Task: estimate the PBE result for Sc2CaSnO6 in R3 (remark: doubtful).
Answer: directional harmonic mean hole mass ⟨1/m_h*⟩⁻¹ 2.985 m_e

Q: What does revPBE give for GaInAl2N4 (gallium indium aluminum nitride) in P4/mmm, no. 123 (remark: doubtful)?
A: The directional harmonic mean hole mass ⟨1/m_h*⟩⁻¹ is 0.461 m_e.

Q: What does PBEsol give for Cu2HgHfS4 in I-42m?
A: The directional harmonic mean hole mass ⟨1/m_h*⟩⁻¹ is 1.040 m_e, the VRH shear modulus G is 15.67 GPa, the VRH Young's modulus is 44.10 GPa, the elastic stiffness constant C11 is 92.79 GPa and the elastic stiffness constant C12 is 72.44 GPa.

Q: What does GFN1-xTB (tight binding) give for a two-dimensional crystal of W2Se3S?
A: The directional harmonic mean hole mass ⟨1/m_h*⟩⁻¹ is 0.774 m_e.